Simulation summary

UNi4Al (F-43m), Tl substituting for Al, 1 in 4 by MS1 => density of states within about 0.4 eV of the Fermi energy 1.679 states/eV per atom